homogeneous gas reaction in which WF6 and Zn(C2H5)2 swap ligands to yield W(C2H5)F5 and Zn(C2H5)F | ωB97X-D3(BJ) | R_W–F (reacting bond in reactant 1): 1.84 Å | Mayer bond order (MBO) of the reactive W–F bond in the first reactant: 1.09 | Hirshfeld stockholder charge of the first reactant's tungsten atom: 0.99 e | Zn–C interatomic distance for the bond undergoing reaction in the second reactant: 1.96 Å | Mayer bond order (MBO) of the reactive Zn–C bond in the second reactant: 0.97 | Hirshfeld charge on Zn in the second reactant: 0.48 e
transition state of the gas-phase ligand exchange WF6 + Al(N(CH3)2)3 → W(N(CH3)2)F5 + Al(N(CH3)2)2F, step 2 of the 2-step path with 2S+1 = 1 | ωB97X-D3(BJ) | d(W–F) for the bond broken by the reaction: 2.20 Å | W-F Mayer bond order (bond broken by the reaction): 0.40 | d(Al–N) for the bond broken by the reaction: 1.94 Å | Al-N Mayer bond order (bond broken by the reaction): 0.56 | distance between the W and N atoms that become bonded in the reaction: 2.16 Å | bond order (Mayer) of the W–N bond formed on going from reactants to products: 0.79
WO(CH3)F3···Al(CH3)2F product complex formed by gas-phase ligand exchange between WOF4 and Al(CH3)3, multiplicity = 1 | ωB97X-V | d(W–F) for the bond broken by the reaction: 2.23 Å | W-F Mayer bond order (bond broken by the reaction): 0.29 | d(Al–C) for the bond broken by the reaction: 4.56 Å | Al-C Mayer bond order (bond broken by the reaction): 0.00 | distance between the W and C atoms that become bonded in the reaction: 2.10 Å | bond order (Mayer) of the W–C bond formed on going from reactants to products: 1.11
homogeneous gas reaction in which WF6 and AlH(CH3)2 swap ligands to yield WHF5 and Al(CH3)2F | ωB97X-D3(BJ) | R_W–F (reacting bond in reactant 1): 1.84 Å | Mayer bond order (MBO) of the reactive W–F bond in the first reactant: 1.09 | Hirshfeld stockholder charge of the first reactant's tungsten atom: 0.99 e | Al–H interatomic distance for the bond undergoing reaction in the second reactant: 1.59 Å | Mayer bond order (MBO) of the reactive Al–H bond in the second reactant: 0.94 | Hirshfeld charge on Al in the second reactant: 0.55 e